Simulation summary

Task: estimate the DFT-r2SCAN result for nitrogen substituting for oxygen in amorphous InGaZnO4 (O site originally coordinated by Ga (1.82 Å) and two In (2.10 and 2.11 Å)) (remark: a learned potential made the glass; not checked against measurements, and a related check on crystals missed; a single hole may be bound too weakly; one site in one model).
Answer: charge-state transition level (1+/0) under the CBM 1.23 eV and charge-state transition level (1+/0) referenced to the VBM 0.02 eV